First-principles data

Compound, Space group, System, Method, Remark, Result
intermediate in the aqueous oxidation of the Si-Si bond of Si(NH2)3-SiH3 (a cluster model of silicon-rich nitride) by H2O2, -, "3 further explicit waters, etchant at 1 mol/L, multistep oxidation; at this point: adduct", B3LYP-D4/C-PCM, -, "length of the Si–Si bond to the leaving group 2.374 Å; interatomic distance between Si and O in the new bond 1.790 Å; ∠(new bond, bond to LG) 87 °"
amorphous Ga2O3, -, "Ga atom (bonded to 5 O at 1.88 to 2.00 Å) (the higher in coupling of 2 such), defect-free, quenched sample 5", r2SCAN with semicore states, "such values missed their lab check; a learned potential made the glass; the sign means little, as η is near 1", nuclear quadrupole coupling constant C_Q of ⁷¹Ga 22.2 MHz
the reaction Al(CH3)2Cl* → Al(CH3)Cl* + CH3* on Al/Ni-terminated NiAl(110) precovered with 7.5 Cl per nm², -, 0.94 nm² cell, harmonic transition-state theory on rev-vdW-DF2, "this method missed its lab check on clean surfaces' barriers; only an estimate, as no saddle converged; may be too fast, as any rise to the separated fragments isn't counted", "base-10 logarithm of the reaction probability per incident gas molecule at 300 °C, if not blocked by the layer -11.1"
HfO₂, "Pca2₁, #29", "aluminum dopant on a hafnium site adjacent to a nitrogen dopant on an oxygen site, charge -1, spin 1/2, on the O site with 3 Hf at a mean 2.10 Å, about C1 symmetry, nucleus: O with 3 Hf at 2.04 to 2.14 Å, 2.88 Å from the atom with the most spin", DFT-HSE06, the electron may be partly the host's own, "isotropic part of the ¹⁷O hyperfine tensor -7.78 MHz; axial component of the ¹⁷O hyperfine tensor, (A∥ − A_iso)/2 -3.23 MHz; CQ(¹⁷O) 1.94 MHz; quadrupolar asymmetry parameter ηQ 0.76; integrated spin magnetization in the atom's Voronoi volume 0.018 electrons; atomic s spin population ρs (PAW sphere) 0.001 electrons"
"Ge(100)-(2×1), with one H on each dimer atom", -, "reaction Ge-H* + Si2Cl6 → Ge-Si(SiCl3)Cl2* + HCl (ligand exchange on a hydrogen-ended surface; SiCl3 = trichlorosilyl), 1.28 nm² cell", HSE06-D3(BJ)//r2SCAN+rVV10, not checked against measurements, "activation energy from the adsorbed state 1.69 eV; TS energy vs. separated reactants 0.95 eV; energy barrier of the reverse surface reaction, from adsorbed products 1.20 eV; overall barrier height, largest energy difference between any state and a later, higher one, counting desorption 1.69 eV"
freestanding 1L h-BN, -, "one impact of a neutral 50 eV Ar atom, incident at 75° from the normal, on a line that passes 1.94 Å from N at the top and 1.56 Å from B at the top, slab at 0 K, depths below the host's highest atom, negative above it", r2SCAN molecular dynamics, "one trajectory, not a mean", depth of the impinging particle after 25.9 fs of simulation time -2.49 Å; depth of the impinging particle after 30.1 fs of simulation time -2.34 Å; depth of the impinging particle after 51.5 fs of simulation time -1.91 Å; depth of the impinging particle after 69.1 fs of simulation time -2.13 Å; depth of the impinging particle after 95.5 fs of simulation time -3.00 Å; depth of the impinging particle after 117.4 fs of simulation time -3.81 Å
amorphous CaMgSi2O6, -, "reaction Si-O + HF → Si-F + H-O of one molecule with one Si-O bond, at the bond with the lowest transition state found", r2SCAN on r2SCAN+rVV10 geometries, "barely checked against measurements; a learned potential made the glass; probably about 0.2 eV too low, to judge by coupled cluster on molecules; the search is unsure in glasses with a metal; the molecule may have easier ways to react; the attacked bond doesn't fully break; includes the molecule's move from another atom, where it may react more easily", reaction barrier measured from the molecule's most stable state beside the bond 0.10 eV
Ir_5 on fully CH₃-terminated Si(111) (one CH₃ on each top Si atom), -, -, r2SCAN+rVV10, "this method missed its lab check; reactions weren't searched for, so a lower one may exist", energy difference E(surface bonds broken) − E(lowest intact form) -14.59 eV
NbAl₃, "I4/mmm, #139", "tantalum dopant on an aluminum site, lowest-energy inequivalent site", DFT-r2SCAN, not checked against measurements, dissolution energy of Ta with elemental bulk Ta and Al as reference states 1.37 eV
"bare Si0.5Ge0.5(100), with buckled dimers (p(2×2))", -, "surface Si atom (bonded to Si and Ge, and to 2 O of the adsorbate; 0.4 Å below the adsorbate-free surface's top heavy atom) beside reacted H2O2 (split into OH (on Ge and Si) and OH (on Si)), coverage 0.82 per nm²", r2SCAN ΔSCF on r2SCAN+rVV10 geometries, one random arrangement of the alloy; other products may be lower, "Si 2p3/2 binding energy (referenced to the vacuum level of the adsorbate-free surface, calibrated to one measured line) 106.02 eV; Si 2p3/2 core-level shift with respect to the substrate line 1.81 eV; Si 2p3/2 initial-state shift vs. the substrate line 1.08 eV; Si 2p3/2 XPS shift due to final-state effects, measured from the substrate's own peak 0.73 eV"
ordered Hf₀.₅Zr₀.₅O₂, "Pc, #7", "tantalum dopant on a hafnium site, polar orthorhombic phase, Hf and Zr on alternating (001) planes, -1 charge state, spin S = 1, ≈C1 symmetry", DFT-HSE06, -, spin population summed over all Hf atoms 0.06 electrons; spin population summed over all O atoms 0.50 electrons; spin population summed over all Ta atoms 1.27 electrons; spin population summed over all Zr atoms 0.17 electrons
α-quartz SiO₂, "P3₂21, #154", "hafnium dopant on a silicon site adjacent to the sodium interstitial, charge +1, atom: O with 1 Si at 1.62 Å, 1 Hf at 1.96 Å and 1 Na at 2.48 Å, 2.0 Å from the defect", DFT-r2SCAN, -, ground-state Bader charge of O -1.48 e; defect-induced change in the Bader charge on oxygen 0.15 e